Computed values

La3SbO7 (Cmcm) was studied in r2SCAN, where its electrons per atom (filled shells, La 5d) equals 1.1, its band centre from the valence band top (filled shells, La 5d) equals -1.99 eV, its electrons per atom (filled shells, La 4f) equals 0.2, its band centre from the valence band top (filled shells, La 4f) equals -1.03 eV, its electrons per atom (filled shells, Sb 5s) equals 0.7 and its band centre from the valence band top (filled shells, Sb 5s) equals -7.44 eV.
BaPtGe2Si (I4mm) was studied in r2SCAN, where its electrons per atom (filled shells, Ba 5p) equals 5.9, its band centre from the Fermi level (filled shells, Ba 5p) equals -13.27 eV, its electrons per atom (filled shells, Pt 5d) equals 9.0, its band centre from the Fermi level (filled shells, Pt 5d) equals -3.84 eV, its electrons per atom (filled shells, Ge 4s) equals 1.6 and its band centre from the Fermi level (filled shells, Ge 4s) equals -8.27 eV.
Gd3MnB7 (Cmcm) was studied in r2SCAN, where its electrons per atom (filled shells, B 2p) equals 2.4 and its band centre from the Fermi level (filled shells, B 2p) equals -3.88 eV.
Within r2SCAN, YVO4 (P4/nbm) is found to have an electrons per atom (filled shells, Y 4d) of 1.1, a band centre from the valence band top (filled shells, Y 4d) of -3.23 eV, an electrons per atom (filled shells, V 3d) of 2.9, a band centre from the valence band top (filled shells, V 3d) of -3.59 eV, an electrons per atom (filled shells, O 2p) of 4.8 and a band centre from the valence band top (filled shells, O 2p) of -2.50 eV.
Within r²SCAN+U, Mg30SnVO32 (P4/mmm) is found to have an electrons per atom (filled shells, O 2p) of 5.5 and a band centre from the valence band top (filled shells, O 2p) of -5.28 eV.
Within r²SCAN+rVV10, Cs2ReBr5Cl (I4mm) is found to have an electrons per atom (filled shells, Cs 5p) of 6.0, a band centre from the valence band top (filled shells, Cs 5p) of -7.08 eV, an electrons per atom (filled shells, Re 5d) of 5.1, a band centre from the valence band top (filled shells, Re 5d) of -2.79 eV, an electrons per atom (filled shells, Br 4p) of 5.4 and a band centre from the valence band top (filled shells, Br 4p) of -2.14 eV.
Ba2Ag3SnSb4 (P-4m2) was studied in r²SCAN+rVV10, where its electrons per atom (filled shells, Sn 5p) equals 2.6, its electrons per atom (filled shells, Sb 5s) equals 1.8, its band centre from the Fermi level (filled shells, Sb 5s) equals -9.46 eV, its electrons per atom (filled shells, Sb 5p) equals 4.0 and its band centre from the Fermi level (filled shells, Sb 5p) equals -2.89 eV.
Au2BiTe (R-3m) was studied in r²SCAN+rVV10, where its electrons per atom (filled shells, Au 5d) equals 9.6, its band centre from the Fermi level (filled shells, Au 5d) equals -4.57 eV, its electrons per atom (filled shells, Bi 6s) equals 1.9, its band centre from the Fermi level (filled shells, Bi 6s) equals -11.06 eV, its electrons per atom (filled shells, Bi 6p) equals 3.2 and its band centre from the Fermi level (filled shells, Bi 6p) equals -3.37 eV.
Within r2SCAN, Fr2RbZrOF5 (I4mm) is found to have an electrons per atom (filled shells, Rb 4p) of 6.0, a band centre from the valence band top (filled shells, Rb 4p) of -8.46 eV, an electrons per atom (filled shells, Zr 4d) of 1.7, a band centre from the valence band top (filled shells, Zr 4d) of -2.75 eV, an electrons per atom (filled shells, O 2p) of 5.0 and a band centre from the valence band top (filled shells, O 2p) of -0.15 eV.
Within r²SCAN+U, K2NpCl7 (C2/c) is found to have an electrons per atom (filled shells, K 3p) of 6.0, a band centre from the valence band top (filled shells, K 3p) of -11.71 eV, an electrons per atom (filled shells, Np 6d) of 2.4, an electrons per atom (filled shells, Np 5f) of 3.6, a band centre from the valence band top (filled shells, Np 5f) of -1.66 eV and an electrons per atom (filled shells, Cl 3p) of 5.4.
AlB2-type ZrB2 (P6/mmm) was studied in r2SCAN, where its electrons per atom (filled shells, Zr 4d) equals 2.9, its band centre from the Fermi level (filled shells, Zr 4d) equals -3.74 eV, its electrons per atom (filled shells, B 2p) equals 2.5 and its band centre from the Fermi level (filled shells, B 2p) equals -4.84 eV.
CsK2GaSb2 (Ibam) was studied in r²SCAN+rVV10, where its electrons per atom (filled shells, Ga 4p) equals 2.1, its electrons per atom (filled shells, Sb 5s) equals 1.6, its band centre from the valence band top (filled shells, Sb 5s) equals -8.21 eV, its electrons per atom (filled shells, Sb 5p) equals 4.2 and its band centre from the valence band top (filled shells, Sb 5p) equals -1.23 eV.
Within r2SCAN, Ni5SbP (P4/mmm) is found to have an electrons per atom (filled shells, Ni 3d) of 8.9, a band centre from the Fermi level (filled shells, Ni 3d) of -2.26 eV, an electrons per atom (filled shells, Sb 5s) of 1.6, a band centre from the Fermi level (filled shells, Sb 5s) of -11.26 eV, an electrons per atom (filled shells, Sb 5p) of 3.7 and a band centre from the Fermi level (filled shells, Sb 5p) of -5.39 eV.
Within r2SCAN, PdPt5Sb2 (Pbam) is found to have an electrons per atom (filled shells, Sb 5p) of 3.1 and a band centre from the Fermi level (filled shells, Sb 5p) of -5.49 eV.
SrLaGe (Pnma) was studied in r2SCAN, where its electrons per atom (filled shells, Ge 4p) equals 3.5 and its band centre from the Fermi level (filled shells, Ge 4p) equals -1.79 eV.
Within r2SCAN, YCdIO6 (P-31c) is found to have an electrons per atom (filled shells, O 2p) of 5.0 and a band centre from the valence band top (filled shells, O 2p) of -2.15 eV.
MnPd2Te6 (C2/m) was studied in r²SCAN+rVV10, where its electrons per atom (filled shells, Te 5p) equals 4.2 and its band centre from the Fermi level (filled shells, Te 5p) equals -3.07 eV.
Ag4AuSe2 (Cc) was studied in r2SCAN, where its electrons per atom (filled shells, Ag 4d) equals 9.8, its band centre from the Fermi level (filled shells, Ag 4d) equals -4.32 eV, its electrons per atom (filled shells, Au 5d) equals 9.7, its band centre from the Fermi level (filled shells, Au 5d) equals -4.11 eV, its electrons per atom (filled shells, Se 4p) equals 4.8 and its band centre from the Fermi level (filled shells, Se 4p) equals -3.23 eV.
Within r2SCAN, MgAg3Ga6 (Cmc2_1) is found to have an electrons per atom (filled shells, Ag 4d) of 9.7, a band centre from the Fermi level (filled shells, Ag 4d) of -5.54 eV, an electrons per atom (filled shells, Ga 4s) of 1.3, a band centre from the Fermi level (filled shells, Ga 4s) of -5.87 eV, an electrons per atom (filled shells, Ga 4p) of 2.2 and a band centre from the Fermi level (filled shells, Ga 4p) of -3.65 eV.
Within r²SCAN+rVV10, ScRhCl6 (C2) is found to have an electrons per atom (filled shells, Sc 3d) of 1.5, an electrons per atom (filled shells, Rh 4d) of 7.6, a band centre from the valence band top (filled shells, Rh 4d) of -2.09 eV, an electrons per atom (filled shells, Cl 3p) of 5.3 and a band centre from the valence band top (filled shells, Cl 3p) of -2.67 eV.
Within r2SCAN, SrNiPu2N4 (Cmcm) is found to have an electrons per atom (filled shells, N 2p) of 3.9 and a band centre from the Fermi level (filled shells, N 2p) of -3.34 eV.
La2Ni7 (P63/mmc) was studied in r2SCAN, where its electrons per atom (filled shells, La 5d) equals 2.6, its band centre from the Fermi level (filled shells, La 5d) equals -2.85 eV, its electrons per atom (filled shells, La 4f) equals 0.3, its band centre from the Fermi level (filled shells, La 4f) equals -1.86 eV, its electrons per atom (filled shells, Ni 3d) equals 8.8 and its band centre from the Fermi level (filled shells, Ni 3d) equals -1.87 eV.
Within r2SCAN, Zr4RhCd (P4/mmm) is found to have an electrons per atom (filled shells, Zr 4d) of 3.1, a band centre from the Fermi level (filled shells, Zr 4d) of -1.70 eV, an electrons per atom (filled shells, Rh 4d) of 8.3, a band centre from the Fermi level (filled shells, Rh 4d) of -3.02 eV, an electrons per atom (filled shells, Cd 4d) of 9.9 and a band centre from the Fermi level (filled shells, Cd 4d) of -9.05 eV.
Na3Ag3CdBr8 (R-3m) was studied in r²SCAN+rVV10, where its electrons per atom (filled shells, Ag 4d) equals 9.9, its band centre from the valence band top (filled shells, Ag 4d) equals -1.84 eV, its electrons per atom (filled shells, Cd 4d) equals 10, its band centre from the valence band top (filled shells, Cd 4d) equals -7.65 eV, its electrons per atom (filled shells, Br 4p) equals 5.6 and its band centre from the valence band top (filled shells, Br 4p) equals -2.19 eV.